crystal	symmetry	theory	remark	average electron effective mass [m0]
ScInN2	P3m1, #156	MN15-L	-	0.18
NaCd2AlSe3S	Cm, #8	DFT (PBEsol)	-	0.15
Cs3AgMoWO8	P3m1	DFT (PBEsol)	doubtful	4.35
Sr2ScTaO6	P4/mmm, #123	DFT (r2SCAN)	-	0.62
Sr2SnSe3	P-3m1, #164	DFT (PBEsol)	-	0.23
KYSSe	R3m	TASK	-	0.63
PbBi2S4	R-3m, #166	mBEEF	-	0.26
RbIF2	P63/mmc	PBEsol+D3(BJ)	-	0.83
Pb3CdS4	Pmmm, #47	hybrid DFT (HSE06)	doubtful	0.29
K2Pt3Se4	Fmmm, #69	vdW-DF3-opt2	doubtful: it relaxed to a cell whose proportions differ from the given one's by over 8%	0.50
Cs2NaInI4	P2/m	DFT (PBEsol)	-	0.51
Fr2HfF6	P-3m1, #164	DFT (PBEsol)	-	0.41